Computed values

crystal & space group & system & theory & remark & result \\
\hline
freestanding 1T-HfSe2 monolayer with one Se adatom & - & - & r²SCAN+rVV10 & the carrier is lower when delocalised; one charge is never the lowest in HSE06 (negative U); such values missed their lab check & (0/1−) level relative to the valence band maximum 1.45 eV; (0/1−) level's depth below the conduction band minimum -0.50 eV; ε(0/-1) vs. vacuum -4.45 eV; (1−/2−) level relative to the valence band maximum 0.91 eV; (1−/2−) level's depth below the conduction band minimum 0.04 eV; ε(-1/-2) vs. vacuum -4.99 eV \\
pair of neutral Ne and Ru atoms in vacuum & - & lowest electronic state found, relative to the separate atoms & scalar-relativistic r²SCAN & not checked against measurements & pair interaction energy at an interatomic distance of 1.1 Å 44.66 eV; pair interaction energy at an interatomic distance of 1.2 Å 28.89 eV; pair interaction energy at an interatomic distance of 1.3 Å 18.77 eV; pair interaction energy at an interatomic distance of 1.4 Å 12.32 eV; pair interaction energy at an interatomic distance of 1.5 Å 8.023 eV; pair interaction energy at an interatomic distance of 1.6 Å 5.359 eV \\
(010)-oriented monoclinic HfO2 between two (001)-oriented TiN electrodes with O added at an areal density of 3.7 nm⁻² & - & added Si atom (bonded to 1 O at 1.67 Å and 3 N at 1.76 to 1.84 Å; 0.4 Å outside the electrode's outer plane) at Si on Ti's site (0.4 Å outside the electrode's outer plane) in a stack & PBEsol ΔSCF on r²SCAN geometries & atoms' shifts narrowly missed their lab check; one small model of the interface; the oxide's binding energies are probably too high & Si 2p XPS peak position in binding energy (EF = 0, calibrated to one measured peak) 101.46 eV \\
AlN & - & vacancy on the Al sublattice next to a Be-for-Al substitution, net spin 2 μB at charge +2 and 1 μB at charge +1 & r²SCAN & the same atoms are lower as another defect; such barriers missed their lab check, and real ones can be far lower & classical hole-capture energy barrier from the crossing of the configuration-coordinate curves, initial charge +1 0.04 eV; ΔEb for h⁺ capture (Marcus), initial charge state +1 0.04 eV \\
H elimination from cyclo[CH2CH2CHCHCH]* on Ru(0001) to give CpH* + H* & - & - & optB88-vdW//rev-vdW-DF2 & not checked against measurements & reaction energy with each species adsorbed separately -0.41 eV \\
SiH3SiH2/NiSi(111) with mixed Ni/Si termination & - & - & rev-vdW-DF2 & - & shortest silicon-silicon bond from adsorbate to surface 2.36 Å; maximum Si–H bond distance in the adsorbate 1.50 Å; intra-adsorbate Si–Si bond length 2.35 Å \\
cyclo[CH2CHCHCHCHCH]* on Mo(110) & - & - & rev-vdW-DF2 & this method missed its lab check & formation energy referenced to gas-phase CH4 and H2 3.98 eV \\
polar orthorhombic (Pca21) Hf0.5Zr0.5O2 with uncompensated vacancies on 6.25% of the O sites & - & stress-free, one quasi-random Hf16Zr16O60 cell, single domain, axis 1 the long one and 3 along the polarization as counted from fluorite & HSE & not checked against measurements & piezoelectric coefficient d33 -4.3 pm/V; piezoelectric coefficient d31 -2.3 pm/V; piezoelectric coefficient d32 -1.6 pm/V; piezoelectric coefficient d15 -2.8 pm/V; piezoelectric coefficient d24 6.3 pm/V; film piezoelectric modulus d33,f under substrate clamping, along c -5.55 pm/V \\
conversion of Si(OH)(CH3)2(OSiH3) and H2O to Si(OH)2(CH3)2 and SiH3(OH) in an aqueous medium & - & undissociated molecules at 1 mol/L in pure water, no explicit solvent & LC-ωPBE-D3(BJ)/SMD//B3LYP-D4 & checked against only a few measurements & Gibbs free energy of reaction at 25 °C 8.9 kJ/mol \\
alpha-Al2O3 & - & Cu at an interstitial site, charge +2, spin 1/2, about Ci symmetry, nucleus: Al with 6 O at 1.82 to 2.07 Å, 3.7 Å from the atom with the most spin, mean of 4 alike & r²SCAN on HSE06 geometries & the isotropic part lacks core polarization & ²⁷Al Fermi contact coupling A_iso 2.04 MHz; ²⁷Al anisotropic hyperfine constant b (A∥ = a + 2b) 0.78 MHz \\
amorphous TiO2 surface bearing 4.1 OH groups per nm² & - & reaction O-H* + MoO2Cl2 → O-MoO2Cl* + HCl at a full inhibitor layer of 3-hexyne (bound by hexyne + H* → C6H11*; 2.7 per nm²), 1.46 nm² cell & HSE06-D3(BJ)//r²SCAN+rVV10 & not checked against measurements; one patch of a glass that a learned potential made & ΔEr for forming the adsorbed products from the non-interacting reactants -0.71 eV \\
C-type Sc2O3 & - & Al-for-Sc substitution, in its lowest form at each charge & HSE & its two charges lie on unlike sites or axes; not checked against measurements & (1+/0) level relative to the valence band maximum 0.49 eV; pressure coefficient of the energy separation from the VBM up to the (+1/0) level -14 meV/GPa; d(EC − ET)/dp, +1/0 level 22 meV/GPa \\
rock-salt ScSe & - & r2SCAN structure & r²SCAN + SOC + Boltzmann transport with a constant mean free path & the same calculation in r2SCAN missed its lab check; the lattice has imaginary phonons at 295 K in one or more functionals & ordinary RH at 295 K (low-field limit, negative if electron-like) -1.99 ×10⁻¹⁰ m³/C \\
gaseous Zn(allyl) & - & name: (allyl)zinc & ωB97M-V//ωB97X-D3(BJ) & - & positive-ion energy change on relaxing from the neutral's geometry -0.09 eV; negative-ion energy change on relaxing from the neutral's geometry -0.10 eV \\
bare tungsten(110) & - & inhibitor layer of (diethylamino)trimethylsilane (bound by SiMe3(NEt2) → SiC7H18N* + ½ H2), 1.48 nm² cell & r²SCAN+rVV10 & this method missed its lab check on layers' densities and losses & saturation coverage, until sites run out or further molecules gain over 0.9 eV less than the first 2.0 molecules per nm² \\
amorphous SiOCN with 11% H (modelled as Si40O40N18C10H14) & - & reaction Si-O + H2 → Si-H + H-O of one molecule with one Si-O bond, at one 1.63 Å bond picked as typical, with the attacked Si bonded to 3 O and 1 C, and the leaving O to 2 Si at an angle of 160° to the bond & r²SCAN+rVV10 & this method missed its lab check on reaction energies; the glass is a bond-switching model & energy change on reaction, starting from the free gas and the gas-free glass (negative when favoured) 2.20 eV \\
(110) surface of ZnF2 & - & ligand transfer F* + HBr → Br* + HF, which hands Br to a top Zn atom (originally bonded to 5 F), 1.65 nm² cell & HSE06-D3(BJ)//r²SCAN+rVV10 & not checked against measurements & energy change of reaction, separated reactants to products after desorption -0.40 eV; final-state energy before desorption, relative to the separated reactants -1.02 eV; energy change on desorption of the gaseous product 0.62 eV; overall reaction energy for the lowest-energy surface structure found, separated reactants to separated products -0.50 eV \\
rhombohedral GeTe & - & Nb-for-Ge substitution & HSE & this method missed its lab check on levels & ZPL of the conduction-band-to-defect transition (initial charge state +1) 0.56 eV; structural relaxation energy after a defect of charge +1 captures an electron 0.12 eV; mean energy of the phonons coupled to electron capture by a center of charge +1 13 meV; lower bound on the Huang–Rhys factor S for electron capture in charge state +1 9.3; classical barrier height Eb for radiationless electron capture at defect charge +1 0.39 eV; emission peak energy for radiative electron capture in charge state +1 0.44 eV \\
polar orthorhombic Hf0.5Zr0.5O2 (space group 29) with a cation-site Si fraction of 6.25% & - & (111) film at -1% biaxial strain, one quasi-random Hf15Zr15Si2O64 cell, uniform polarization reversal with oxygen crossing the cation planes, through Pbcm & r²SCAN+rVV10 & not checked against measurements & transition-state energy for polarization switching, relative to the initial polar state 172.4 meV per formula unit; relative energy of the reversed state (initial state = 0, dopants not redistributed) -4.4 meV per formula unit; ferroelectric polarization Ps along c, half of the total reversal 2P_s 79.8 μC/cm²; out-of-plane Ps 47.3 μC/cm² \\
silicon (100)-(2×1) with a single hydrogen on each dimer atom & - & etch step (*Si)2(*SiH)SiF + HF(g) + NH3(g) → (*Si)2SiF2 + *SiH2 + NH3(g) (HF breaking the Si-Si dimer bond, with NH3 as the proton's relay), 1.18 nm² cell & ωB97M-V//r²SCAN+rVV10 with a CCSD(T) cluster correction & r2SCAN+rVV10 missed its lab check on barriers; a higher saddle may lie on the way; the saddle covers only a later part of the step & activation energy from the adsorbed state 0.54 eV; relative energy of the transition state, with the separated reactants as zero -0.32 eV \\
reduced-density amorphous InGaZnO4 (ρ = 4.75 g cm⁻³) & - & O atom (of a hydroxyl; neighbours Zn at 2.00 Å (which has 3 O), Zn at 2.04 Å (5 O); H at 0.968 Å; 0.97 Å from the defect) at interstitial H (charge -1; as a hydroxyl; nearest metals Zn at 2.5 Å, Zn at 2.5 Å, Zn at 3.2 Å, Ga at 3.6 Å and In at 3.6 Å) & LAK ΔSCF on r²SCAN geometries & a learned potential made the glass; metals trap two of the electrons, and in HSE06 such forms are almost never as stable as charge +1; without the cell's charged background, about 0.2 eV higher per unit of positive charge & oxygen 1s core-level binding energy minus its mean value in the film without defects 0.38 eV \\
gas-phase dipolar dissociation e⁻ + [InF3]2 → InF3⁺ + InF3⁻ + e⁻ & - & - & B2GP-PLYP-D3(BJ)//ωB97X-D3(BJ) & not checked against measurements & thermochemical threshold at 0 K 12.81 eV \\
dissociation of adsorbed CH2NH into adsorbed CHNH and an adsorbed H atom on Si-terminated MnP-type RhSi(011) (axes b < a < c) & - & - & optB88-vdW//rev-vdW-DF2 & the same calculation in rev-vdW-DF2 missed its lab check & activation barrier relative to the adsorbed reactant 0.76 eV; TS energy vs. gas-phase reactant -0.72 eV \\
amorphous In-Ga-O with In:Ga = 3:1 & - & O atom (bonded to 1 In and 2 Ga at 1.93 to 2.13 Å), defect-free, quenched sample 1 & LAK on r²SCAN geometries & such values missed their lab check; a learned potential made the glass & C_Q (e²qQ/h) of ¹⁷O 4.92 MHz \\
SnF4 (bulk) & I4/mmm & etch reaction SnF4(s) + HCl(g) → SnF3Cl(g) + HF(g) & rev-vdW-DF2//r²SCAN+rVV10 & only r2SCAN+rVV10 has a lab check's verdict & overall reaction energy, normalised to the number of atoms removed 1.05 eV \\
NiAl & Pm-3m & Ar at an interstitial site, most stable site, Ar next to 4 Ni and 2 Al & r²SCAN & - & net Bader charge of argon -0.51 e; Ar Bader volume 13.7 Å³ \\
m-ZrO2 & - & Os-for-Zr substitution, net spin 0 μB at charge -2 and 1 μB at charge -3, in a metastable form at charge -2 & r²SCAN & a lower electronic state was found; one charge is never the lowest (negative U); the host also self-traps holes; such energies were too low in their lab check & vertical PL energy, valence band hole captured by the defect at q = -3 2.01 eV; vertical valence-band-to-defect transition energy, initial charge -2 3.55 eV \\
a-HfO2/a-InGaZnO4 stack & - & In atom (bonded to 5 O at 2.07 to 2.21 Å; 2.6 Å from the defect's centre; 4.5 Å into the amorphous InGaZnO4 from the interface) at an O vacancy (charge +2; 5.2 Å into the amorphous InGaZnO4 from the interface) in a stack & PBEsol ΔSCF on HSE06 geometries & atoms' shifts narrowly missed their lab check; one small model of the interface; includes a wider rearrangement of the stack; atoms move off their sites & In 3d CLS vs. the same atom with the defect absent 0.48 eV; initial-state part of the defect-induced In 3d BE shift (same atom, with vs. without the defect) 0.53 eV; contribution of final-state screening to the indium 3d XPS shift compared with the same atom without the defect -0.05 eV \\
an isolated pair of neutral Mg and Cr atoms & - & lowest electronic state found, spin-unrestricted & scalar-relativistic r²SCAN & - & number of excess majority-spin electrons at a distance of 2.4 Å 6; number of excess majority-spin electrons at a distance of 2.6 Å 6 \\
gaseous ScH(OMe)2 & - & name: hydridodimethoxoscandium & r²SCAN-D4//ωB97X-D3(BJ) & not checked against measurements & IP_vert 8.72 eV; AIE 8.39 eV; EA_vert 0.33 eV; electron affinity E(optimized neutral) − E(optimized anion) 0.53 eV; vertical detachment energy of the anion 0.65 eV \\
freestanding MgO thin film with (110) surfaces and 10 cation layers derived from the Fm-3m rocksalt structure & - & 2×2 cell, with 1 H2O taken up on each face per 50 Å² cell & r²SCAN+rVV10 & not checked against measurements & surface stress along the 5.92 Å cell edge (tensile positive) -3.55 N/m; diagonal component of the surface stress tensor perpendicular to the 5.92 Å lattice vector (tension taken as positive) 2.59 N/m; absolute in-plane shear surface stress parallel to the 5.92 Å cell edge 0.00 N/m \\
strontium- and hafnium-codoped wurtzite AlN, with 25% and 25% of cation sites occupied, respectively & - & stress-free, one quasi-random Al24Sr12Hf12N48 cell, single domain & DFT-LDA & the same calculation in r2SCAN+rVV10 missed its lab check & piezoelectric coefficient d33 30.3 pm/V; piezoelectric coefficient d31 -11.5 pm/V; piezoelectric coefficient d15 -5.7 pm/V; film piezoelectric modulus d33,f under substrate clamping, along c 12.82 pm/V \\